AlIn₃P₄ [Pm] (lattice fixed to that of In₃AlAs₄) was studied in rev-vdW-DF2, where its electron effective mass equals 0.04 m_0. AlGaIn₂Se₆ [P6̄m2] was studied in PBEsol, where its atomic volume equals 24 Å³/atom. Within SevenNet-0 (machine-learned potential), Zn₃SeTe₂ [I4̄m2] is found to have a ΔH_f of -0.6 eV/atom. TiHfO₂ [P321] was studied in PBEsol, where its ΔH_f equals -2.7 eV/atom. Within rev-vdW-DF2, NiAgCo [P3m1] (-2.25% uniaxial deformation along [0001]) (remark: doubtful) is found to have a density of electronic states g(E) within roughly 0.4 eV on either side of the Fermi level of 1.145 states/eV per atom, a max. atomic spin moment m_s of 1.706 Bohr magnetons, an E_strain of 4.482 meV atom⁻¹ and a σ_uniaxial (tensile > 0) of -4.999 GPa. PtHfSi [F4̄3m] was studied in r²SCAN, where its electron effective mass equals 1.06 m_0. Within GFN1-xTB (tight binding), WNbSSe₃ [P3m1] is found to have a density of electronic states g(E) within roughly 0.2 eV on either side of the Fermi level of 0.783 states/eV per atom, an isotropic shear modulus μ (Hill approximation) of 14.66 GPa, a modulus of elasticity (Hill average) of 40.23 GPa, an elastic stiffness coefficient c11 of 112.9 GPa, an elastic stiffness coefficient c12 of 38.89 GPa and an elastic stiffness coefficient c13 of 18.81 GPa. Within PBE, a 2D sheet of Pt₂Sn₂S₄Te₃Se (remark: doubtful: the k-points may have missed a band edge, or a crossing of bands) is found to have an electron affinity of 4.6 eV.